diffusion of host Ru atoms along the [1-210](10-12) STGB of HCP ruthenium; RPBE (remark: the same calculation in r2SCAN missed its lab check); V_Ru migration barrier along [1-210] 1.88 eV; V_Ru migration barrier along [10-1-1] 2.34 eV; Ru self-interstitial migration energy along [1-210] 0.14 eV